We ran r²SCAN+rVV10 on a metal-ferroelectric-metal stack of (001)-oriented Pca2_1 Hf0.5Zr0.5O2 and Ta(001) electrodes at zero bias (film: 8 cation layers, ordered alloy, single domain, electrodes: BCC Ta strained to film, interfaces: abrupt, polarization reference: cubic fluorite) (remark: not checked against measurements) and found that its normal component of the zero-field polarization for the geometry of the film's central layers, measured from centrosymmetric cubic fluorite is 51.9 μC/cm², its D (mid-film) is 51.0 μC/cm², its perpendicular strain ε_⊥ at the centre of the film, measured from bulk with the same in-plane lattice is 0.1 % and its bulk value of the average out-of-plane cation–anion polar shift is 0.29 Å. When a short-circuited CoSi2(111)/Al0.75Sc0.25N(0001)/CoSi2(111) capacitor with a wurtzite film and Si-terminated electrodes (8 cation planes thick, ordered alloy with zigzag chains of the rarer cation, fluorite-type CoSi2 strained to fit the film, abrupt single-domain model) is calculated with r²SCAN+rVV10 (remark: not checked against measurements; an electrode reconstructed), the polarisation perpendicular to the film for its central atomic structure at E = 0, relative to the h-BN-like layered phase is 118.5 μC/cm², the D (mid-film) is 119.8 μC/cm² and the perpendicular strain ε_⊥ at the centre of the film, measured from bulk with the same in-plane lattice is 0.2 %.